## AuYCaTe3(001) surface in P21/m, No. 11, terminated by 2 Te over Y
r2SCAN+rVV10 results
tensile surface stress averaged over directions: 0.6 N/m

## orthorhombic CuS in Cmcm, (100) surface, ending in CuS over CuS
r²SCAN results
tensile surface stress averaged over directions: 0.1 N/m

## Al2PdLa(010) surface in Cmcm, No. 63, terminated by La over 2 Al
r²SCAN results
tensile surface stress averaged over directions: 0.5 N/m

## Al8NiHf2(113) surface in P4/mmm, No. 123, terminated by 2 Al over HfAl
r²SCAN results
tensile surface stress averaged over directions: 3.0 N/m